Calculated properties

Task: estimate the DFT-r2SCAN result for Sc4PSb3 (space group Cmmm).
Answer: density 5.048 g/cm³, mean distance to the nearest neighbour 2.812 Å, lattice constant a 8.159 Å, lattice constant b 11.49 Å, lattice constant c 4.043 Å and mean distance from the P site to its 6 nearest neighbours 2.757 Å

Q: What does DFT-r2SCAN give for KZn2AlO4 (space group I-42m)?
A: The density is 4.362 g/cm³, the mean distance to the nearest neighbour is 1.925 Å, the lattice constant a is 5.158 Å, the lattice constant c is 7.463 Å and the mean distance from the K site to its 4 nearest neighbours is 2.498 Å.